## Si–O hydrolysis (cluster: SiF3-OSiH3, model for: SiO2, reagent and solvent: water), in pure water, 3 extra waters treated explicitly, associative pathway other than the most favorable one found
r²SCAN-D4/SMD//B3LYP-D4 results
remark: this method missed its lab check
ΔG‡ at 25 °C (maximum rise in G from the reactants or any prior minimum): 30.5 kJ mol⁻¹

## silicon (space group Fd-3m), ordered alloy formed by replacing 1 out of every 32 Si atoms with C, Si31C (I-43m), uncharged cell, stretched in the [111] direction with all other strains free to relax
GGA-PBEsol results
remark: past the peak, where the crystal may have given way
σ_true (tension, ε = 14.7%): 16.5 GPa